Simulation summary

10^19 cm⁻³ Ga-doped germanium grown at a temperature of 700 °C | Our DFT code (r2SCAN) | log₁₀(p/cm⁻³) 19.01 | acceptor ionisation energy 0.00847 eV | log10 dopant solubility [cm^-3] 20.82 | dopant supersaturation -0.864 eV
Si, doped with 10^17.1 cm⁻³ B, grown at 1200 °C | Our DFT code (r2SCAN) | log₁₀(p/cm⁻³) 17.08 | acceptor ionisation energy 0.0274 eV | log10 dopant solubility [cm^-3] 20.15 | dopant supersaturation -1.09 eV
crystal of MoTe$_2$ with niobium doping of 10^20.7 per cm³, thermally annealed at 425 °C following 425 °C growth at anion share 0.3 under hydrogen at 10^0 bar | HSE06 defect energies in mass action | log₁₀(p/cm⁻³) 20.70 | dopant supersaturation -0.136 eV
SnSe, doped with 10^15.6 cm⁻³ Ag, grown at 300 °C with anion share 1 and 10^0 bar of hydrogen, annealed at 250 °C | VASP (PBEsol with hybrid band edges) | log₁₀(p/cm⁻³) 18.00 | acceptor ionisation energy 0.00916 eV | log10 dopant solubility [cm^-3] 18.27 | dopant supersaturation -0.330 eV
GaAs, doped with 10^19.6 cm⁻³ Zn, grown at 475 °C with anion share 0.7 and 10^−1 bar of hydrogen, annealed at 475 °C | Our DFT code (r2SCAN) | log₁₀(p/cm⁻³) 19.60 | acceptor ionisation energy 0.0222 eV | log10 of the compensating charge density in cm⁻³ 12.12 | dopant supersaturation -0.263 eV
cubic (3C) SiC with aluminum doping of 10^19.3 cm⁻³, grown at 1200 °C, an anion share of 0.6 and a hydrogen pressure of 10^−1 bar | VASP (PBEsol with hybrid band edges) (remark: hydrogen from H2 or its compound with the anion, whichever gives it the lower chemical potential) | log₁₀(p/cm⁻³) 19.16 | acceptor ionisation energy 0.0839 eV | log10 of the compensating charge density in cm⁻³ 17.97 | dopant supersaturation 0.511 eV
SnS, doped with 10^19.63 cm⁻³ Na, grown at 700 °C with anion share 1 | Our DFT code (r2SCAN) | log₁₀(p/cm⁻³) 20.42 | log10 of the compensating charge density in cm⁻³ 15.35 | log10 dopant solubility [cm^-3] 20.73 | dopant supersaturation -0.343 eV
B-doped diamond (C) with N_B = 10^20.1 cm⁻³ and T$_{growth}$ = 1700 °C | HSE (25% exact exchange, 33% in cubic BN) defect energies in mass action | log₁₀(p/cm⁻³) 19.01 | log10 dopant solubility [cm^-3] 19.82 | dopant supersaturation 0.217 eV